Simulation summary

crystal & symmetry & case & theory & remark & surface energy per unit area [J/m²] \\
\hline
Pb$_{2}$Sn$_{2}$S$_{3}$Se & R$\bar{3}$m & (10$\bar{1}$0) surface plane, 6.0 Å thick & r²SCAN & - & 0.3 \\
Sr$_{3}$CaZn$_{2}$ & P4mm & (110) surface plane, 8.1 Å thick & r2SCAN+SOC & doubtful: it includes the strain energy of another functional's geometry & 0.5 \\
Sc$_{4}$SnC$_{2}$Se & P$\bar{6}$m2 & (11$\bar{2}$0) surface plane, 8.5 Å thick & r2SCAN+D3(BJ)+SOC & doubtful: it includes the strain energy of another functional's geometry & 1.8 \\
Co$_{2}$V$_{2}$O$_{7}$ & C2/m & (010) surface plane, 8.5 Å thick & HSE06 & - & 0.5 \\
BaPdGe$_{2}$ & R$\bar{3}$m & (11$\bar{2}$0) surface plane, 8.6 Å thick & PET-OMAD-S (machine-learned potential) & - & 0.7 \\
RhCu3Ga3 & P63/m & (0001) surface, 8.2 Å film & PET-MAD-S 1.6 (machine-learned potential) & - & 1.2 \\
Fr$_{2}$Zn$_{2}$Te$_{3}$ & C2/m & (010) surface plane, 8.9 Å thick & r²SCAN & doubtful: the cells may differ in a second way, such as a distortion that only some of them made, so their differences needn't come from the stated change & 0.1 \\
Ta3Al & Cmcm & (001) surface, 7.0 Å film & EAM (force field) & - & 1.7 \\
Y$_{3}$IrAg$_{2}$ & P$\bar{3}$m1 & (10$\bar{1}$0) surface plane, 8.6 Å thick & vdW-DF-C09 & doubtful: it includes the strain energy of another functional's geometry & 1.5 \\
RbK2P (110) & Fm-3m & 16.8 Å thick film & LDA & doubtful: it includes the strain energy of another functional's geometry & 0.3 \\
Ti$_{6}$Al$_{2}$O & P$\bar{3}$m1 & (0001) surface plane, 9.3 Å thick & SevenNet-0 (machine-learned potential) & - & 1.7 \\
Ti4Mo & P21/m & (010) surface, 8.7 Å film & HISS & doubtful: it includes the strain energy of another functional's geometry & 2.2 \\
InGa$_{4}$Bi & P6/mmm & (11$\bar{2}$0) surface plane, 9.5 Å thick & PBEsol+D3 & doubtful: it includes the strain energy of another functional's geometry & 0.7 \\
Ca2Pd6Sn & P-3m1 & (0001) surface, 17.9 Å film & LDA & doubtful: it includes the strain energy of another functional's geometry & 1.3 \\
BaIn$_{2}$Te$_{4}$ & P4/nbm & (101) surface plane, 13.6 Å thick & MS-PBEl & doubtful: it includes the strain energy of another functional's geometry & 0.3 \\
Sc$_{3}$Zr$_{2}$N$_{4}$ & R$\bar{3}$m & (10$\bar{1}$1) surface plane, 8.3 Å thick & LDA & doubtful: it includes the strain energy of another functional's geometry & 3.0 \\
Pd$_{4}$Au$_{2}$Cu$_{5}$ & C2/m & (100) surface plane, 6.4 Å thick & OFR2 & doubtful: it includes the strain energy of another functional's geometry & 1.7 \\
Rb2HfF6 & P-3m1 & (11-20) surface, 9.1 Å film & PET-MAD-S 1.6 (machine-learned potential) & - & 0.4 \\
SrInClBr$_{2}$ & P2$_{1}$/m & (010) surface plane, 7.1 Å thick & HSE12+SOC & doubtful: it includes the strain energy of another functional's geometry & 0.2 \\
Li$_{2}$EuGeS$_{4}$ & I$\bar{4}$2m & (100) surface plane, 9.7 Å thick & PET-OMat-S (machine-learned potential) & - & 0.4 \\
Y$_{2}$IrNi & Amm2 & (010) surface plane, 7.7 Å thick & r2SCAN+rVV10 & - & 1.6 \\
Nb$_{4}$VIr$_{5}$ & P4/mmm & (110) surface plane, 8.0 Å thick & PBEsol & - & 3.2 \\
Y$_{2}$MnGa$_{3}$ & P6$_{3}$/mmc & (10$\bar{1}$0) surface plane, 9.5 Å thick & HSE06 & doubtful: it includes the strain energy of another functional's geometry & 1.1 \\
Cu$_{3}$In & P6$_{3}$/mmc & (0001) surface plane, 10.7 Å thick & PET-OMat-S (machine-learned potential) & - & 1.1 \\